First-principles data

Nb2 Ru2 Zn1 (space group Cmcm) by r²SCAN → ωp 3.50 eV, RMS Fermi velocity 3.27 ×10⁵ m/s, bulk resistivity × electron mean free path 14.8 ×10⁻¹⁶ Ω m², min. plasma freq. 2.56 eV, ωp,max 4.47 eV, product of bulk resistivity and mean free path (ρ0λ) along the optimal axis 9.00 ×10⁻¹⁶ Ω m²